Calculated properties

Zn substituting for Pt in Ti2Pt3Cu3 (R32) (1 in 12) was studied in vdW-DF2, where its density of states within about 0.4 eV of the Fermi level equals 0.366 states/eV per atom.

Within r²SCAN+D3(BJ), the point defect Sr_La (next to 3 As, 2 Bi and 1 Sb) in La4As2SbBi (No. 10) (1 in every 16 substituted) is found to have a density of states within about 0.4 eV of the Fermi level of 0.314 states/eV per atom.